First-principles data

PBEsol on r2SCAN+rVV10 geometries run on (001)-oriented polar orthorhombic Hf0.5Zr0.5O2 (space group Pca2_1) between short-circuited (110)-oriented molybdenum electrodes, t = 8 cation planes, ordered alloy, bcc Mo lattice-matched to the film by strain, abrupt single-domain model, P counted from cubic fluorite and pointing bottom to top, interstitial O between planes 2 and 3 (cation planes, from the bottom), one per 79 Å² of interface, uncharged cell (remark: not checked against measurements) finished: E_f of the added O vs. O2 at 0 K (uncorrected) = 1.22 eV
spin-polarized r2SCAN+rVV10 on geometries relaxed without spin run on a shorted capacitor of polar (Pca21) Hf0.5Zr0.5O2 (001) between Ti-ended TiN(111) electrodes, 8 cation planes thick, ordered alloy, rock-salt TiN strained to fit the film, abrupt single-domain model, polarization counted from cubic fluorite, polarized from bottom to top, with one added O atom between cation planes 1 and 2 from the bottom, one per 79 Å², neutral cell (remark: not checked against measurements; the film became distorted at an interface) finished: E_f of the added O vs. O2 at 0 K (uncorrected) = -2.69 eV